Simulation summary

| Formula | Symmetry | Functional | Result |
|---|---|---|---|
| LiZr$_3$Se$_6$ (lithium zirconium selenide) | #164 | r2SCAN+rVV10 | average volume of lithium atoms by Bader partitioning 3.7 Å3; average volume of zirconium atoms by Bader partitioning 13.6 Å3; average volume of selenium atoms by Bader partitioning 31.4 Å3 |
| Ba$_2$Rh$_2$In intermetallic | #71 | r2SCAN meta-GGA | V$_{zz}$ at the In nucleus 17.3 ×10²¹ V/m²; EFG asymmetry parameter η at the In site 0.42; magnitude of the In quadrupole coupling constant 324 MHz; highest zero-field quadrupole resonance frequency of the In nuclei 53.2 MHz |
| Co2 O12 S3 | #167 | r2SCAN+U | maximum sphere-projected spin moment 3.07 μ_B; ΔE (lowest non-altermagnetic order minus lowest altermagnetic order) -1.9 meV per magnetic atom |
| BiGa$_2$AlSe$_6$ (bismuth gallium aluminum selenide) | #15 | r2SCAN+rVV10 | B$_0$ 19 GPa |
| RbMnAuCl$_6$ (rubidium manganese gold chloride) | #5 | r2SCAN+U+rVV10 | m(Mn) 4.38 μ_B |
| Pd$_6$ZnAl intermetallic | #123 | r2SCAN meta-GGA | Fermi-level density of states 0.88 per eV per atom |
| Ti6FeP2 | P-62m | r2SCAN meta-GGA | maximum sphere-projected spin moment 0.58 μ_B |
| Li3TbSc2Se6 | C2/m | r2SCAN meta-GGA | occupation n_5d per Tb atom 1.9; occupation n_3d per Sc atom 1.6; occupation n_4p per Se atom 4.9; VBM-referenced center of mass of the occupied Se 4p partial DOS -2.05 eV |
| Cs2PbFeBr6 | Immm | r2SCAN+U+rVV10 shifted to the HSE06 gap | n$_∞$ 1.98; clamped-ion dielectric permittivity ε(∞) 3.94; n(589 nm) 2.07; Abbe number 15; direct absorption onset at α = 1 μm⁻¹ 3.38 eV; calculated offset of the absorption onset above the band gap 0.12 eV |
| O8 P2 Ta1 Tl1 | #164 | HSE06 hybrid DFT | calculated energy band gap 4.54 eV |
| C$_{12}$H$_{19}$NOZn | #2 | r2SCAN+rVV10 | conduction-band density-of-states effective mass 8.2 m₀; N$_c$ at room temperature 5.9e+20 cm^-3; energy distance from the lowest conduction band to the next 0.13 eV; m$_h$ 5.3 m₀; valence-band density-of-states effective mass 5.0 m₀; hole effective density of states (Nv) at room temperature 2.8e+20 cm^-3 |
| As1 Ce1 N1 Tc1 | #129 | r2SCAN meta-GGA | enthalpy of formation -1.07 eV per atom |
| Ba3 S1 Se2 | #15 | r2SCAN+rVV10 | elastic constant C$_{46}$ 11.8 GPa |
| NaYCl$_4$ (sodium yttrium chloride) | #13 | r2SCAN+rVV10 | calculated energy band gap 5.13 eV |
| CsRbK2OI2 | I4mm | r2SCAN+rVV10 shifted to the HSE06 gap | calculated offset of the absorption onset above the band gap 0.16 eV; direct absorption onset at α = 10 μm⁻¹ 4.42 eV; direct absorption coefficient at 589 nm 0.00 per μm; limiting efficiency of a 0.5-micrometre-thick solar cell based on the direct absorption spectrum 7.3 % |
| Nb3Sb(PO4)6 | R3 | r2SCAN meta-GGA | calculated minimum vertical gap between the valence and conduction bands 1.98 eV; calculated electronic band gap E$_g$ with SOC included 1.97 eV |